Within r2SCAN meta-GGA, cubic Al7Os9 (Pm-3m, cubic) is found to have a net magnetic moment of 0.0 μB per atom.
Within DFT (PBE), tetragonal B3PrSi (I41/amd, tetragonal) (remark: 4f moments left out) is found to have a net magnetic moment of 0.0 μB per atom.
Ru2TiSi (Fm-3m) was studied in DFT (PBE), where its net magnetic moment equals 0.0 μB per atom.
hexagonal Br2HSc (P63/mmc, hexagonal) was studied in r²SCAN+rVV10, where its net magnetic moment equals 0.0 μB per atom.
Within DFT-LDA, orthorhombic AsCoV (Pnma, orthorhombic) is found to have a net magnetic moment of 0.0 μB per atom.
orthorhombic Be2Li2O3 (Pnnm, orthorhombic) was studied in r2SCAN meta-GGA, where its net magnetic moment equals 0.0 μB per atom.
Within r2SCAN meta-GGA, cubic Ag2InY (Fm-3m, cubic) is found to have a net magnetic moment of 0.0 μB per atom.
tetragonal ClEu2H2I (P4/nmm, tetragonal) was studied in r2SCAN meta-GGA, where its net magnetic moment equals 2.3 μB per atom.